Computed values

With HSE06+D3(BJ), we obtain for orthorhombic ScTlTe<sub>3</sub> (space group No. 36) (lattice parameters set to ScInTe<sub>3</sub> values) a theoretical band gap of 0.4 eV.

With GAM, we obtain for monoclinic Mg<sub>3</sub>CdPbSeTe<sub>4</sub> (space group No. 8) a theoretical band gap of 1.7 eV.